Li2PbBeO4 in I-4
functional: r2SCAN
m* of holes parallel to the (001) plane: 3.1 m0
c-axis hole effective mass: 2.4 m0

TaNb14V in P4/mmm
functional: r2SCAN
tantalum 5d density of states at the Fermi energy per eV per tantalum atom: 1.09
niobium 4d density of states at the Fermi energy per eV per niobium atom: 1.02
vanadium 3d density of states at the Fermi energy per eV per vanadium atom: 0.76

IrI2Cl in C2/m
functional: r2SCAN+rVV10 shifted to the HSE06 gap
refractive index at 40° from [001] at a wavelength of 589 nm: 2.46
index of refraction for b-polarized light (589 nm): 2.70
refractive index at 589 nm in a direction 22° from the a axis: 2.95

Y4RuIr in P21/c
functional: r2SCAN
real part of the dielectric function at 633 nm: 0.87
ε_2 at 633 nm: 20

Y5BiP4 in R-3m
functional: r2SCAN
cell volume per atom: 24.4 Å3/atom

MgPdGa in Pnma
functional: r2SCAN
average QTAIM charge of Mg: 1.58 e
average QTAIM charge of Pd: -1.50 e
average QTAIM charge of Ga: -0.08 e

Sr3Ca12Zn in P4/mmm
functional: r2SCAN
ε_2^inter(3 eV): 2.5
ε_2^inter(5 eV): 2.7

Ba5Sb5As2 in C2/m, 121Sb Mössbauer spectrum
functional: r2SCAN+rVV10
mean isomer shift δ with respect to InSb: -0.62 mm/s

BiSnSe in Cm
functional: r2SCAN+rVV10
L*: 80
a*: 1
b*: -2
metric chroma C*_ab: 3

BaRuIrO6 in P312
functional: r2SCAN
E(VB) − E(VB−1) in the spin channel of the valence-band maximum: 0.01 eV

CaZn4Ga3 in P4/mmm
functional: r2SCAN
remark: metallic, and in good metals electrons carry most of the heat
ratio of bulk to shear moduli (K/G): 2.32
longitudinal wave speed c_L: 4.28 km s⁻¹
shear-wave speed c_s: 2.24 km s⁻¹
average sound velocity: 2.51 km s⁻¹
Debye temperature: 284 K
κ_min: 0.71 W/m·K

LiNbOsAl in F-43m
functional: r2SCAN
electron occupation of the 4d subshell per niobium atom: 4.3
Nb 4d-band center vs. E_F (occupied states): -2.12 eV
electron occupation of the 5d subshell per osmium atom: 7.1
Os 5d-band center vs. E_F (occupied states): -2.45 eV
electron occupation of the 3p subshell per aluminum atom: 2.4
Al 3p-band center vs. E_F (occupied states): -2.72 eV

Y3Ni4Ge4 in Immm
functional: r2SCAN
average Bader volume of Y: 14.5 Å3
average Bader volume of Ni: 14.6 Å3
average Bader volume of Ge: 20.4 Å3

Zr2FeIr3Si4 in P-4m2
functional: r2SCAN
total DOS at the Fermi energy calculated with SOC: 0.46 per eV per atom
cohesive energy including spin-orbit coupling: 6.20 eV per atom

Co3Pd in Pm-3m
functional: r2SCAN
logarithmic volume derivative of the magnetic moment: 0.38
incompressibility K: 203 GPa

CaYCuZn in P4mm
functional: r2SCAN
bandwidth of hyperbolic dispersion: 0.00 eV
average imaginary part of the interband relative permittivity (800–2500 nm): 34

Na2AgYF6 in P2_1/c
functional: r2SCAN
m_e*: 0.66 m0

TiSiS in P4/nmm
functional: r2SCAN
spectral reflectance R(λ) at 450 nm: 47 %
spectral reflectance R(λ) at 550 nm: 47 %
spectral reflectance R(λ) at 633 nm: 50 %
spectral reflectance R(λ) at 650 nm: 51 %

NiIr5 in Pmmn
functional: r2SCAN
magnetic moment per atom: 0.00 μB per atom

TmMgIn in P-62m
functional: r2SCAN
real part of the dielectric function at 633 nm: -5.3
ε_2 at 633 nm: 29

Ti5Zn4Ga in P4/mmm
functional: r2SCAN
electron occupation of the 4p subshell per gallium atom: 2.5
Ga 4p-band center vs. E_F (occupied states): -3.36 eV

(O2)Mn2F9 in C2/c
functional: r2SCAN+U+rVV10
elastic stiffness C46: -0.2 GPa

Li3NpAs2 in P-3m1
functional: r2SCAN
ΔH_f: -1.05 eV per atom

Nb5Ru6In in P2/m
functional: r2SCAN
average QTAIM charge of Nb: 1.19 e
average QTAIM charge of Ru: -1.05 e
average QTAIM charge of In: 0.34 e